Calculated properties

Q: What does PBEsol give for the (110) surface of Ga2AsBi (space group I-42d) (6.4 Å film)?
A: The specific surface energy is 0.5 J/m2.

Q: What does PBEsol give for Ti8Al2C3N3 (space group P-3m1, No. 164)?
A: The D(E) averaged from about 0.4 eV below to about 0.4 eV above E_F is 0.319 states/eV per atom.

Task: estimate the rVV10 result for a neutral S-site vacancy (next to 2 Nb and 1 V) in niobium tungsten vanadium sulfide NbWV2S8 (space group Pmm2, No. 25) (simulation box of 24 atoms).
Answer: mean outward NN displacement Δr around the defect 0.163 Å and max. displacement of host atoms 0.445 Å

Q: What does r²SCAN give for the (110) face of Mo-Ni-Cu compound MoNiCu2 (space group P4mm, No. 99) (3.7-Å-thick slab)?
A: The average nearest-neighbor distance is 2.415 Å, the geometric slab thickness excluding atomic radii is 1.810 Å and the shortest interatomic distance d_min is 2.392 Å.

Task: estimate the mBEEF result for the lanthanum copper gallium germanide LaCu2GaGe (space group P4/nmm, No. 129) (remark: doubtful: it includes the strain energy of another functional's geometry).
Answer: E_f -0.6 eV per atom

Task: estimate the SevenNet-0 (machine-learned potential) result for Al replacing Zn (site 1 of 2) in ordered Mg0.2Zn0.8O (space group Immm, No. 71) (1/20 substitution).
Answer: substitutional energy -2.6 eV

Task: estimate the PBEsol result for the (110) face of vanadium tin sulfide VSnS4 (space group Imma, No. 74) (9.8-Å-thick slab) (remark: doubtful).
Answer: spin polarization ratio near the Fermi energy 59.33 %

Task: estimate the HSE06 result for the (100) BaAgSF surface (space group P4/nmm, No. 129) (12.6-Å-thick slab).
Answer: calculated minimum direct band gap 2.373 eV

Task: estimate the r²SCAN result for Ca substituting for Ti in Ti2Ag (space group I4/mmm) (1 in 18).
Answer: D(E) averaged from about 0.4 eV below to about 0.4 eV above E_F 0.663 states/eV per atom

Task: estimate the PBEsol result for the (001) face of sodium cadmium arsenide NaCdAs (space group Pnma, No. 62) (16.0-Å-thick slab).
Answer: calculated band gap 0.0 eV

Task: estimate the r²SCAN result for the (010) face of cesium tin zinc telluride Cs2SnZn2Te4 (space group C2/m, No. 12) (4.5-Å-thick slab).
Answer: calculated band gap 1.7 eV

Task: estimate the r²SCAN result for the (100) face of V-Rh compound V4Rh5 (space group I4/mmm, No. 139) (8.0-Å-thick slab).
Answer: work function φ 4.3 eV